1. bare AlN (10-10) substrate, surface N atom (bonded to 3 Al, and to Si of the adsorbate; 0.1 Å above the adsorbate-free surface's top heavy atom) beside reacted SiH(NMe2)3 (split into C4H13N2Si (on Al and N) and C2H6N (on Al)), θ = 1.08 nm⁻²: PBEsol ΔSCF on r2SCAN+rVV10 geometries (remark: its lab check passed, but had no case like this; other products may be lower) E_B(N 1s) (adsorbate-free surface E_vac = 0, calibrated to one experimental line) 402.14 eV, N 1s CLS relative to the substrate component 0.78 eV
2. the reaction Rh(Cp)* → Rh* + (Cp)* on Si-terminated MnP-type RhSi(011) (axes b < a < c): r2SCAN+rVV10//rev-vdW-DF2 (remark: the same calculation in rev-vdW-DF2 missed its lab check; DFT didn't follow the whole path) E_TS − E_IS, with the adsorbed reactant as initial state 1.95 eV
3. β-Ga2O3 (C2/m), C on O's site, charge +3, spin 1/2, on the O site with 3 Ga at a mean 1.91 Å, about C1 symmetry: r2SCAN on HSE06 geometries (remark: this charge is never the stable one) integrated spin density summed over all C sites 0.65 electrons, integrated spin density summed over all Ga sites 0.09 electrons, integrated spin density summed over all O sites 0.26 electrons
4. HCOOH adsorbed on bare Si(100), with buckled dimers (p(2×2)), coverage 0.85 per nm², reacted: split into CHO2 (on Si) and H (on Si), 1 O-H bond opened: r2SCAN+rVV10 (remark: this method missed its lab check; other products may be lower) reaction energy for chemisorption from the gas, with reaction at the surface (negative = exothermic) -2.70 eV
5. vapor-phase YCl3(PH3) splitting into neutral YCl3 and PH3 fragments: ωB97M-V//ωB97X-D3(BJ) (remark: not checked against measurements) D_0 0.81 eV
6. NiSi (Pnma), cleavage on the (101) plane, MnP-type structure, axes b < a < c, cut between atomic planes 0.71 Å apart, with Si outermost on both sides: DFT (r2SCAN) broken-bond density 47.5 per nm², longitudinal elastic constant normal to the plane 331 GPa
7. hydroxylated m-ZrO2(-111) surface (4.5 bridging OH/nm²), reaction O-[C3H9Si]* + Zr(NMe2)4 → O-Zr(NMe2)3* + [C3H9Si]NMe2 (Zr(NMe2)4 = tetrakis(dimethylamido)zirconium) at a full inhibitor layer of (dimethylamino)trimethylsilane (bound by SiMe3(NMe2) + H* → SiC3H9* + C2H7N; 3.0 per nm²), 1.33 nm² slab cell, gas phase at 10 Pa: transition-state theory on optB88-vdW//r2SCAN+rVV10 (remark: not checked against measurements; a higher saddle may lie on the way; from a constrained structure, not a true saddle; with estimated vibrations) decadic logarithm of the rate coefficient in s⁻¹ for reaction out of the adsorbed state at 250 °C -28.9
8. amorphous In-Ga-Zn oxide (In:Ga:Zn = 2:2:1), O atom (bonded to 2 In and 1 Ga; 2.64 Å from the defect) at interstitial H (charge +1; as a hydroxyl; nearest metals Ga at 2.3 Å, Zn at 2.6 Å, Ga at 2.9 Å, In at 3.1 Å and Ga at 3.2 Å): HSE06 on r2SCAN geometries (remark: such values missed their lab check; a learned potential made the glass; includes a lasting rearrangement of the glass) C_Q(¹⁷O) 4.01 MHz
9. LiYGa4 (P-6m2), DFT-r2SCAN optimised crystal structure: HSE06 + Boltzmann transport with a constant mean free path (remark: the same calculation in r2SCAN missed its lab check; the mean Hall coefficient's sign depends on the scattering that is assumed) ordinary low-field Hall coefficient R_H for B ∥ a at 295 K (negative for electrons) -44.3 ×10⁻¹⁰ m³/C, ordinary part of the weak-field Hall coefficient at 295 K for H//c (R_H < 0 if electron-like) 7.91 ×10⁻¹⁰ m³/C, directionally averaged low-field Hall coefficient R_0 at T = 295 K -26.9 ×10⁻¹⁰ m³/C
10. pair of neutral La atoms in vacuum, lowest electronic state found, classical scattering by the repulsive part of the potential, La striking La at rest, by laboratory energy: scalar-relativistic r2SCAN (remark: not checked against measurements) nuclear stopping power per unit atomic number density at 200 eV 639 eV Å², nuclear stopping power per unit atomic number density at 600 eV 1190 eV Å², nuclear stopping power per unit atomic number density at 2000 eV 2150 eV Å², nuclear stopping power per unit atomic number density at 6000 eV 3440 eV Å²
11. beta-SiC, chlorine replacing carbon, 3C, charge state +2, S = 1/2, approximately T_d symmetry: DD-PBE0 on HSE06 geometries (remark: the cell is far too small for this state) integrated spin density summed over all C sites 0.19 electrons, integrated spin density summed over all Cl sites 0.01 electrons, integrated spin density summed over all Si sites 0.80 electrons
12. gaseous SiH2BrI⁺, doublet, cation of: bromoiodosilane: ωB97X-D3(BJ) Hirshfeld spin on Br 0.31, Hirshfeld spin on I 0.68